DFT results

Sc4ZrAg5 [P4/mmm, No. 123] by r²SCAN+D3(BJ)-ATM -> volume 19.7 Å³ per atom
ScZn2 [P-62m, No. 189], titanium replacing scandium (Ti_Sc), 1 in 9 by r²SCAN -> substitution energy 0.72 eV
Sn2Si5 [C2/m, No. 12], (100) slab, 16.4 Å film, hydrogen-capped by r²SCAN+rVV10 -> electron affinity 4.04 eV
Nb8CN3 [P-3m1], Cl substituting for N (site 2 of 2), 1 in 12 by GGA-PBEsol -> substitution energy 4.66 eV
Sc2SnS4 [P4/mmm], N substituting for S (next to 4 Sc and 2 Sn), 12.5% N by optB88-vdW -> density of states within about 0.4 eV of the Fermi level 0.271 states/eV per atom
Cs4HBr3 [Cmmm, No. 65], tellurium replacing bromine (Te_Br) (site 1 of 2), 5.56% Te by GGA-PBEsol -> net spin moment of the cell 1 μB, largest spin moment on one atom 0.549 μB
Ta2Se [P4/nmm, No. 129], cadmium replacing tantalum (Cd_Ta) (13-fold site), 1 in 16 by r²SCAN+rVV10 -> lattice constant a 3.385 Å, lattice constant c 10.06 Å, mean distance from the doped site to its 13 nearest neighbours 3.020 Å, change in volume per atom 1.760 %
MgH2OCl2 [Pnma, No. 62], (001) slab, 5.6 Å film by HSE06 -> electron affinity 1.44 eV
Sc6Se2Te3S [C2, No. 5] by GGA-PBEsol -> energy of mixing from Sc3SeS2 and Sc3SeTe2 in the Immm structure -11.14 meV/atom
Heusler ScPd2Pb by HSE06 -> computed band gap 0.00 eV
Nb2CrMn [P4/mmm, No. 123], neutral chromium-on-niobium antisite defect (Cr_Nb), 32-atom cell by r²SCAN -> mean outward shift of the defect site's first shell of neighbours -0.058 Å, largest shift of a host atom 0.066 Å
ordered Zr0.4Ti0.6N [Immm, No. 71], (010) slab, 6.6 Å film by r²SCAN+SOC (remark: doubtful) -> density of states within about 0.2 eV of the Fermi level 0.457 states/eV per atom
Ti3SnO8 [Immm, No. 71] by r²SCAN -> volume 10.9 Å³ per atom
Nb3Al2C [P4132], Cr substituting for Nb, 1 in 24 by r²SCAN+rVV10 (remark: doubtful: the moment doesn't fit the electron count, so bands are partly filled on this k-mesh) -> net spin moment of the cell 2.401 μB, largest spin moment on one atom 2.334 μB
Co11Pb5 [Pm-3m, No. 221] by r²SCAN -> density of states within about 0.4 eV of the Fermi level 0.695 states/eV per atom, spin polarisation near the Fermi level -56.37 %, largest spin moment on one atom 2.070 μB, orbital moment of the most magnetic element 0.067 μB
La3Zn2Ga [Cmmm, No. 65], neutral gallium-site vacancy (V_Ga), 24-atom cell, from the pure elements by r²SCAN+SOC (remark: doubtful: it includes the strain energy of another functional's geometry) -> formation energy 1.48 eV
Ga2AlN2P [P63mc], neutral Al vacancy, 36-atom cell by MS0 -> density of states within about 0.4 eV of the Fermi level 0.193 states/eV per atom
Ca4Al6O13 [I-43m], Y substituting for Ca, 1 in 8 by PET-OMat-S (machine-learned potential) -> substitution energy -0.27 eV
Rb2AgNbS4 [Fddd, No. 70], (010) slab, 13.5 Å film by r²SCAN -> ionization potential 5.01 eV
Y3Au2Al3 [P31m, No. 157], cadmium replacing gold (Cd_Au), 1 in 6 by LDA -> density of states within about 0.4 eV of the Fermi level 0.732 states/eV per atom
Co2Pt2Ni3 [P-1] by HSE06 -> net magnetic moment 1.06 μB per atom
hexagonal WC [P-6m2, No. 187] by r²SCAN+rVV10 -> density of states within about 0.4 eV of the Fermi level 0.144 states/eV per atom
Ba2Mg2Sb2O [P63/mmc], neutral Ba vacancy (3-fold site), 42-atom cell by r²SCAN (remark: doubtful: the moment doesn't fit the electron count, so bands are partly filled on this k-mesh) -> net spin moment of the cell 0.889 μB, largest spin moment on one atom 0.049 μB
VMoSi, (10-10) film, about 12 Å thick (on the ordered crystal's own axes) by GGA-PBEsol -> computed band gap 0.00 eV
Mg2NiSi [P63/mmc, No. 194] by HISS -> computed band gap 0.00 eV
Ni3Sn4 [R-3m, No. 166], (10-11) slab, 10.5 Å film by LDA (remark: doubtful: it includes the strain energy of another functional's geometry) -> surface energy 1.17 J/m²
In5P2AsSb2 [Cm, No. 8], selenium replacing phosphorus (Se_P), 1 in 6 by r²SCAN (remark: doubtful) -> substitution energy -0.01 eV
Y6PdBi2 [P-62m, No. 189], (10-10) slab, 14.5 Å film by HSE12s -> density of states within about 0.2 eV of the Fermi level 0.933 states/eV per atom
GaAl2Sb3 [Cc, No. 9], (010) slab, 6.5 Å film by HSE06 -> computed band gap 0.57 eV
orthorhombic SrCuO2, niobium replacing copper (Nb_Cu), 1 in 8 by r²SCAN -> lattice constant a 3.725 Å, lattice constant b 15.89 Å, lattice constant c 4.077 Å, mean distance from the doped site to its 4 nearest neighbours 1.905 Å, change in volume per atom 5.663 %
SrPb3Ge2Se8 [C2] by GGA-PBEsol (remark: doubtful) -> mean electron effective mass 0.64 electron masses
W2ReMoSn2 [Cmcm] by r²SCAN -> formation energy 0.08 eV per atom